Simulation summary

## CsCuZrSe3 [Cmcm]
r²SCAN+rVV10 results
magnetization M: 0.00 μB per atom